Compound  Space group  Case  Theory  Remark  Result
Zr₄N₅  -  (100) film, ~11 Å thick, outermost N replaced by O  LDA  -  density of states within about 0.2 eV of the Fermi energy 0.192 states/eV per atom
ThSe  Pm3̄m  (110) surface, 20.4 Å slab  r2SCAN+SOC  -  density of states within about 0.2 eV of the Fermi energy 0.751 states/eV per atom
Y₃Cu₂Zn₄  -  (001) film, thickness t ≈ 8 Å (ordered-cell indices)  HSE12s  -  density of states within about 0.2 eV of the Fermi energy 0.824 states/eV per atom
BaNi2Ga2  I4/mmm  (100) surface, 4.2 Å film  HSEsol  doubtful  density of states within about 0.2 eV of the Fermi energy 0.568 states/eV per atom
WRhPt  Imm2  (100) surface, 4.1 Å slab  PBEsol  -  density of states within about 0.2 eV of the Fermi energy 1.063 states/eV per atom
Sc₃Rh₂Ag  P4/mmm  -  PBEsol  doubtful  density of states within about 0.2 eV of the Fermi energy 0.529 states/eV per atom
VPt3Zn2  P4/mmm  (110) surface, 7.8 Å film  r2SCAN+SOC  -  density of states within about 0.2 eV of the Fermi energy 0.667 states/eV per atom
LaCu₂GaGe  P4/nmm  -  HSE06  -  density of states within about 0.2 eV of the Fermi energy 0.332 states/eV per atom
MnGaSi  I4/mmm  (110) surface, 8.3 Å slab  HSE06  -  density of states within about 0.2 eV of the Fermi energy 0.298 states/eV per atom; spin polarization near the Fermi level -41.56 %; highest spin magnetic moment among all atomic sites 3.791 Bohr magnetons
Hf₂Mn₃Ga  P6₃/mmc  (101̄0) surface, 8.5 Å slab  HSEsol  -  density of states within about 0.2 eV of the Fermi energy 0.465 states/eV per atom; spin polarization near the Fermi level -15.73 %; highest spin magnetic moment among all atomic sites 4.309 Bohr magnetons
CaMgAu₂  -  (10-10) film, about 9 Å thick, orientation given in the ordered crystal's axes, with copper in place of the outermost gold  r2SCAN  -  density of states within about 0.2 eV of the Fermi energy 0.409 states/eV per atom
La3Ti2N6  -  (101) film, about 8 Å thick (on the ordered crystal's own axes), with Zr for the outermost Ti  r2SCAN  -  density of states within about 0.2 eV of the Fermi energy 0.343 states/eV per atom
IrCo  I4₁/amd  -  r2SCAN  -  density of states within about 0.2 eV of the Fermi energy 1.076 states/eV per atom; mean Fermi velocity ⟨vF⟩ 3.628 10⁵ m/s; spin polarization near the Fermi level -22.64 %; highest spin magnetic moment among all atomic sites 1.647 Bohr magnetons
Ta₃Nb₄Mn  P4/mmm  -  PBEsol  -  density of states within about 0.2 eV of the Fermi energy 1.030 states/eV per atom
GdRhSi  Pnma  (110) surface, 7.3 Å film  r2SCAN  -  density of states within about 0.2 eV of the Fermi energy 0.664 states/eV per atom; spin polarization near the Fermi level 5.28 %; highest spin magnetic moment among all atomic sites 6.915 Bohr magnetons
Rh₆CoPt₂  -  (100) film, about 11 Å thick, orientation given in the ordered crystal's axes, with iridium in place of the outermost rhodium  r2SCAN  -  density of states within about 0.2 eV of the Fermi energy 1.249 states/eV per atom; spin polarization near the Fermi level 2.24 %; highest spin magnetic moment among all atomic sites 2.309 Bohr magnetons